Task: estimate the TASK result for interstitial H near the interface of GeO2 on Ge(001) (0.3 Å into the amorphous GeO2 from interface 2, bonded to 1 O at charge +1, bonded to 1 O at charge -1) (remark: one site in one model; includes a wider rearrangement of the stack; the H stays a proton, with its electrons on the stack's own atoms; the same calculation in HSE06 missed its lab check).
Answer: defect level (+1/-1) above E$_{V}$ of germanium 0.55 eV